First-principles data

tetragonal BiBa₂H₂ in I4/mmm by r²SCAN+rVV10 → magnetic moment per atom 0.0 μB/atom
rhombohedral SnY₂Te₄ in R3̄m by r²SCAN+rVV10 → magnetic moment per atom 0.0 μB/atom